hexagonal Al<sub>2</sub>SeS (space group P-6m2, No. 187) by MS2 => mean electron mass 0.53 electron masses